Computed values

Calculations on the Se 3d5/2 core level of ordered CdTe0.75Se0.25 (P-43m, no. 215) with HSE06 yield an EB referred to the valence-band maximum (VBM) of 52.60 eV.
Calculations on the Ba 3d core level of rhombohedral barium titanate (R3m, no. 160) (reference: barium, in space group 229) with r2SCAN yield an EB referred to the valence-band maximum (VBM) of 777.21 eV, a XPS chemical shift of -3.29 eV, a ΔBE (initial-state contribution) of -5.05 eV and a core-hole screening contribution to the binding energy shift of 1.76 eV.
Calculations on the Ga 2p3/2 core level of InGaO3 II with HSE06 yield an EB referred to the valence-band maximum (VBM) of 1111.93 eV.
With r2SCAN, we obtain for the Ta 4f core level of lithium tantalate (Pnma, no. 62) (reference: tantalum, in space group 229) an EB referred to the valence-band maximum (VBM) of 23.96 eV, a XPS chemical shift of 2.36 eV, a ΔBE (initial-state contribution) of 0.51 eV and a core-hole screening contribution to the binding energy shift of 1.85 eV.
Calculations on the O 1s core level of indium gallium zinc oxide (Cmcm, no. 63) (reference: IrO2, in space group 136) with r2SCAN yield an EB referred to the valence-band maximum (VBM) of 528.77 eV, a XPS chemical shift of -1.23 eV, a ΔBE (initial-state contribution) of -2.79 eV and a core-hole screening contribution to the binding energy shift of 1.57 eV.
Calculations on the Zn 2p3/2 core level of zinc silicate phase III with HSE06 yield an EB referred to the valence-band maximum (VBM) of 1016.44 eV.
Calculations on the Te 3d5/2 core level of La2O2Te (I4/mmm) with HSE06 yield an EB referred to the valence-band maximum (VBM) of 568.37 eV.
With r2SCAN+U, we obtain for the In 3d5/2 core level of MgInMoO4 (Imma, no. 74) an EB referred to the valence-band maximum (VBM) of 443.45 eV.
Calculations on the Sb 3d core level of ZnSnSb2 (I-42d) (reference: antimony, in space group 166) with r2SCAN yield an EB referred to the valence-band maximum (VBM) of 527.83 eV, a XPS chemical shift of -0.37 eV, a ΔBE (initial-state contribution) of -0.68 eV and a core-hole screening contribution to the binding energy shift of 0.31 eV.
Calculations on the Ba 3d core level of Ba2PdF6 (Cmce, no. 64) (reference: barium, in space group 229) with r2SCAN yield an EB referred to the valence-band maximum (VBM) of 778.96 eV, a XPS chemical shift of -1.54 eV, a ΔBE (initial-state contribution) of -4.27 eV and a core-hole screening contribution to the binding energy shift of 2.73 eV.
Calculations on the Ni 2p3/2 core level of spinel nickel germanate with r2SCAN+U yield an EB referred to the valence-band maximum (VBM) of 856.47 eV.
With HSE06, we obtain for the Si 2p3/2 core level of Ba3Si2B6O16 (P-1, no. 2) an EB referred to the valence-band maximum (VBM) of 99.23 eV.
Calculations on the Ba 3d5/2 core level of ordered Ba0.5Sr0.5TiO3 (I4mm, no. 107) with HSE06 yield an EB referred to the valence-band maximum (VBM) of 772.25 eV.
Calculations on the Ge 3d core level of Al6Ge5 (R-3c, no. 167) (reference: germanium, in space group 227) with r2SCAN yield an EB referred to the valence-band maximum (VBM) of 28.47 eV, a XPS chemical shift of -0.89 eV, a ΔBE (initial-state contribution) of -0.78 eV and a core-hole screening contribution to the binding energy shift of -0.11 eV.
With HSE06, we obtain for the Mg 2p3/2 core level of geikielite (magnesium titanate) an EB referred to the valence-band maximum (VBM) of 46.42 eV.
With HSE06, we obtain for the La 3d5/2 core level of La2MoO6 (I41/acd, no. 142) an EB referred to the valence-band maximum (VBM) of 826.90 eV.
Calculations on the Ti 2p core level of TiSn2O4 (P42/mbc, no. 135) (reference: titanium, in space group 194) with r2SCAN yield an EB referred to the valence-band maximum (VBM) of 456.34 eV, a XPS chemical shift of 2.54 eV, a ΔBE (initial-state contribution) of 1.47 eV and a core-hole screening contribution to the binding energy shift of 1.07 eV.
With HSE06, we obtain for the Se 3d5/2 core level of chalcopyrite copper gallium diselenide (I-42d, no. 122) an EB referred to the valence-band maximum (VBM) of 53.45 eV.
Calculations on the Zn 2p3/2 core level of ordered ZnSe0.75S0.25 (R3m, no. 160) with HSE06 yield an EB referred to the valence-band maximum (VBM) of 1018.27 eV.
Calculations on the B 1s core level of rhombohedral B4C (R-3m) with HSE06 yield an EB referred to the valence-band maximum (VBM) of 186.29 eV.
With HSE06, we obtain for the Th 4f7/2 core level of Tl3ThBr7 (Cm, no. 8) an EB referred to the valence-band maximum (VBM) of 330.44 eV.
With r2SCAN, we obtain for the Ca 2p core level of Ca3Fe3N5 (P-1, no. 2) (reference: calcium, in space group 225) an EB referred to the valence-band maximum (VBM) of 345.19 eV, a XPS chemical shift of -1.01 eV, a ΔBE (initial-state contribution) of -2.30 eV and a core-hole screening contribution to the binding energy shift of 1.29 eV.
Calculations on the Sc 2p3/2 core level of Sc4C3 (I-43d, no. 220) with HSE06 yield an EB referred to the valence-band maximum (VBM) of 398.29 eV.
Calculations on the O 1s core level of strontium orthostannate (P42/ncm, no. 138) with HSE06 yield an EB referred to the valence-band maximum (VBM) of 526.26 eV.